[transition-state theory on HSE06-D3(BJ)//r2SCAN+rVV10] dried amorphous SiO2, with strained, exposed Si and 1.4 free OH per nm², reaction O-H* + SiH3(NiPr2) → O-SiH3* + HNiPr2 (first ligand exchange), slab area 1.45 nm² per cell (remark: r2SCAN+rVV10 missed its lab check on barriers; a more strongly bound state lies off this path; may bind too strongly, as part of the slab is held; one patch of a glass that a learned potential made; the gas binds more strongly elsewhere, from where a barrier would be higher): log10 of the rate constant of crossing the barrier in s⁻¹ (from the adsorbed state, 100 °C) = 8.0, log10 of the rate constant of crossing the barrier in s⁻¹ (from the adsorbed state, 200 °C) = 8.8, log10 of the rate constant of crossing the barrier in s⁻¹ (from the adsorbed state, 300 °C) = 9.4, log10 of the rate constant of crossing the barrier in s⁻¹ (from the adsorbed state, 400 °C) = 9.8
[transition-state theory on HSE06-D3(BJ)//r2SCAN+rVV10] β-Si3N4(0001) with NH2 and NH coverages of 6.0 and 6.0 nm⁻², etch step (*N)2(*NH)SiCl + HF(g) → (*N)2(*NH)SiF + HCl(g) (HF replacing Cl), supercell cross-section 1.50 nm² (remark: r2SCAN+rVV10 missed its lab check on barriers): log10 of the rate constant of crossing the barrier in s⁻¹ (from the adsorbed state, 25 °C) = -17.9, log10 of the rate constant of crossing the barrier in s⁻¹ (from the adsorbed state, 250 °C) = -4.4, log10 of the rate constant of crossing the barrier in s⁻¹ (from the adsorbed state, 600 °C) = 2.8